Calculated properties

crystal  method  separation work [J/m^2]  closest atomic contact across the interface [angstrom]  ΔΦ (Ir relative to MnGa) [eV]
tetragonal MnGa(101) covered by cubic iridium(111), lattice match 2  r2SCAN+rVV10  4.63  2.60  1.02